Simulation summary

compound, symmetry, functional, E(VB) − E(VB−1) [eV]
monoclinic NH4La(C2O4)(SO4)·H2O, P21/c, r2SCAN+rVV10, 0.00
monoclinic LiSi2As3, Cc, DFT (r2SCAN), 0.19
monoclinic C8H16CaO9P2, C2/c, r2SCAN+rVV10, 0.00
panichiite ((NH4)2SnCl6), -, r2SCAN+rVV10, 0.00
trigonal FrLa(SeO4)2, P-3, DFT (r2SCAN), 0.00
orthorhombic Bi2CuScS5, Cmc21, DFT (r2SCAN), 0.11
monoclinic Cs2Pd(CO3)2, C2/m, DFT (r2SCAN), 0.45
monoclinic CeBr4, P2/c, r2SCAN+rVV10, 0.00